crystal, space group, system, method, density of electronic states g(E) within roughly 0.4 eV on either side of the Fermi level [states/eV per atom]
ordered Sn0.3Ge0.3Si0.4, "Cm, No. 8", "Al-for-Ge substitution (next to 1 Ge, 1 Si and 2 Sn), 1 out of 9", PBEsol, 0.113
Sc4As3Te, "Cmmm, No. 65", "Mo-for-Sc substitution (next to 5 As and 1 Te), 1 out of 16", r2SCAN, 0.323